Computed values

short-circuited Pt/o-Hf<sub>0.5</sub>Zr<sub>0.5</sub>O<sub>2</sub>/Pt heterostructure (polar Pca2_1 phase, all layers (111)-oriented), 6 cation planes thick, ordered alloy, fcc Pt strained to fit the film, abrupt single-domain model, polarization counted from cubic fluorite, with 1/2 O removed for each outermost cation at its top interface, polarized away from the top interface, at the interface that the polarization points toward by r²SCAN+rVV10 (remark: not checked against measurements) → interfacial Zr–Pt contact density (Zr in the film, Pt in the electrode) 15.5 per nm², min. contact length (film Zr to electrode Pt) 2.85 Å, average Zr(film)–Pt(electrode) contact distance 3.31 Å
cubic NiAl (Pm-3m, #221), vacancy-mediated migration of La, substitutional on the Al site, paired with V_Al by RPBE on r²SCAN geometries (remark: not checked against measurements; the host rearranges differently round the pair and the lone vacancy) → solute–vacancy binding energy (positive = attractive) 1.74 eV
splitting of surface-bound HI into hydrogen and iodine adatoms on the (0001) face of ruthenium precovered with 11.8 fluorine atoms per square nanometer, lateral cell area: 1.02 nm² by optB88-vdW//rev-vdW-DF2 (remark: not checked against measurements) → ΔE of reaction with adsorbates at infinite separation -0.73 eV
wurtzite AlN (P63mc), C on N's site next to Ti on Al's site, charge +1, spin 1/2, about C3v symmetry, nucleus: Ti with 3 N at 1.92 Å and 1 C at 1.97 Å, part of the defect, 1.97 Å from the atom with the most spin by r²SCAN on HSE06 geometries (remark: transition-metal guests' couplings missed their lab check; the orbital term is left out, and may be large; in a test radical the isotropic part was over 25% off the all-electron value) → ⁴⁷Ti anisotropic hyperfine coupling b (A∥ = a + 2b) -7.72 MHz
rutile TiO<sub>2</sub>, F substitutional on O paired with a F substitutional on O, charge 0, spin 1, about C2 symmetry, nucleus: Ti with 6 O at 1.87 to 2.03 Å, 2.87 Å from the atom with the most spin, mean of 2 alike by DD-PBE0 on HSE06 geometries (remark: not checked against measurements) → ⁴⁷Ti quadrupolar coupling constant 22.8 MHz
amorphous phase of Na<sub>2</sub>Si<sub>2</sub>O<sub>5</sub>, reaction Na-O + NH3 → Na-NH2 + H-O of one molecule with one Na-O bond, at a single 2.2 Å bond chosen to give a low transition state and a low product, with the attacked Na bonded to 3 O and the departing O bonded to 1 Si and 2 Na at 87° and 145° to the bond by r²SCAN on r²SCAN+rVV10 geometries (remark: the same calculation in r2SCAN+rVV10 missed its lab check on reaction energies; a learned potential made the glass; other bonds change too; the search is unsure in glasses with a metal; includes a lasting rearrangement of the glass) → ΔE<sub>r</sub> with respect to the isolated gas molecule and the empty glass host (exothermic if < 0) 0.49 eV
clean Ta(110), N atom (bonded to 2 C and Si, and to Ta of the surface; one of 2 alike) of intact adsorbed SiMe2(NMe2)2, surface coverage 0.81 nm⁻² by r²SCAN+rVV10 (remark: at best metastable, as a reacted form is lower) → bond distance R(N–C) 1.50 Å, bond distance R(N–Si) 1.81 Å, r(N_ads–Ta_surf) 2.38 Å, perpendicular height above the outermost heavy atom of the adsorbate-free substrate 2.7 Å
SiH<sub>2</sub>Cl<sub>2</sub>* → SiHCl<sub>2</sub>* + H* on F-precovered, Si-terminated tetragonal WSi<sub>2</sub>(112) (14.5 F/nm²), lateral cell area: 1.24 nm² by harmonic transition-state theory on rev-vdW-DF2 (remark: this method missed its lab check on clean surfaces' barriers; the layer has a lower arrangement that the search missed; the surface itself rearranges; counts from the reactant's rearranged layer; may include a further rebuilding of the surface) → log₁₀ of the reaction probability per gas-surface collision at 300 °C, without blocking by the layer -12.8
bilayer of BiTeCl (Te-Bi-Cl from the bottom) midway between AbC AbC and AbC BcA stacking, stacking notation starts at the bottom, capitals mark anions by rev-vdW-DF2 (remark: not checked against measurements) → electrostatic potential jump from the vacuum below to the vacuum above -1952.1 mV
amorphous ternary oxide containing indium and gallium in a mole ratio of 1 to 2, O atom (neighbours Ga at 1.85 Å (which has 4 O), Ga at 1.87 Å (4 O), Ga at 1.91 Å (4 O); 2.35 Å from the defect) at an O vacancy (charge +2; the missing O was bonded to 4 Ga; nearest metals Ga at 2.1 Å, Ga at 2.1 Å, Ga at 2.1 Å, Ga at 2.2 Å and Ga at 3.3 Å) by LAK with a full core hole on r²SCAN geometries (remark: such values missed their lab check; a learned potential made the glass) → change in oxygen K-edge X-ray absorption onset energy from that of the same atom without the defect 0.01 eV, shift in the center of gravity of the O K-edge absorption relative to the same atom without the defect 0.10 eV
amorphous ternary oxide containing gallium and zinc in a mole ratio of 5 to 1, O atom (bonded to 2 Ga and 1 Zn; 2.42 Å from the defect) (the higher in coupling of 2 such) at interstitial H (charge -1; as a hydroxyl; nearest metals Ga at 2.5 Å, Zn at 2.6 Å, Ga at 2.7 Å, Zn at 2.8 Å and Ga at 3.0 Å) by r2SCAN meta-GGA (remark: such values missed their lab check; a learned potential made the glass; metals trap two of the electrons) → C_Q (e²qQ/h) of ¹⁷O 4.88 MHz, asymmetry parameter η of the electric field gradient tensor 0.52
gas-phase protolysis Rh(C2H4)2(acac) + PH3 → Rh(C2H4)2(PH2) + Hacac, Hacac: acetylacetone (enol), acac: acetylacetonate by transition-state theory with Eckart tunneling on ωB97M-V//ωB97X-D3(BJ) (remark: this method missed its lab check on rates) → log10 k<sub>HPL</sub> at 100 °C (k in cm³/molecule/s) -25.4, log10 k<sub>HPL</sub> at 200 °C (k in cm³/molecule/s) -22.7, log10 k<sub>HPL</sub> at 300 °C (k in cm³/molecule/s) -21.0, log10 k<sub>HPL</sub> at 400 °C (k in cm³/molecule/s) -19.7